{"compound": "amorphous SiO2 with 4.1 OH per nm²", "system": "MoCl5 adsorbed on a full inhibitor layer of tris(dimethylamino)(methyl)silane (bound by SiMe(NMe2)3 + H* → SiC5H15N2* + C2H7N; 1.4 per nm²), less one molecule per cell,, 1.45 nm² cell", "method": "r²SCAN+rVV10", "remark": "not checked against measurements; one patch of a glass that a learned potential made; the slab has a lower form", "energy change on adsorption of the intact molecule (negative if bound) [eV]": -1.32}
{"compound": "pristine W(110)", "system": "HfCl4 adsorbed on a full inhibitor layer of butyl(dimethylamino)dimethylsilane (bound by SiMe2(nBu)(NMe2) → SiC8H20N* + ½ H2; 2.0 per nm²), supercell area of 1.48 nm²", "method": "r²SCAN+rVV10", "remark": "not checked against measurements", "energy change on adsorption of the intact molecule (negative if bound) [eV]": -0.42}
{"compound": "β-Si3N4(0001) slab carrying 6.0 OH and 6.0 NH surface groups per nm²", "system": "dimethylbis(methylcyclopentadienyl)hafnium adsorbed, supercell area of 1.50 nm²", "method": "optB88-vdW//r²SCAN+rVV10", "remark": "not checked against measurements; the slab has a lower form", "energy change on adsorption of the intact molecule (negative if bound) [eV]": -0.92}
{"compound": "pristine Ru(0001)", "system": "H2O adsorbed on a full inhibitor layer of hexamethyldisilazane (bound by SiMe3(NHSiMe3) → Si2C6H18N* + ½ H2; 1.9 per nm²), supercell area of 1.57 nm²", "method": "rev-vdW-DF2//r²SCAN+rVV10", "remark": "r2SCAN+rVV10 missed its lab check on layers' densities and losses", "energy change on adsorption of the intact molecule (negative if bound) [eV]": -0.47}
{"compound": "a-HfO2 (6.7 OH/nm²)", "system": "H2O adsorbed on a full inhibitor layer of hexamethyldisilazane (bound by SiMe3(NHSiMe3) + H* → SiC3H9* + SiC3H11N; 2.5 per nm²), supercell area of 1.19 nm²", "method": "rev-vdW-DF2//r²SCAN+rVV10", "remark": "r2SCAN+rVV10 missed its lab check on layers' densities and losses; one patch of a glass that a learned potential made", "energy change on adsorption of the intact molecule (negative if bound) [eV]": -0.85}